{"compound": "Ti2Hf2MoC5", "space_group": "R-3m, No. 166", "system": "Zr-for-Hf substitution, 1 in 8", "method": "r²SCAN+SOC", "electronic DOS in a window of about ±0.4 eV centered on the Fermi energy [states/eV per atom]": 0.226}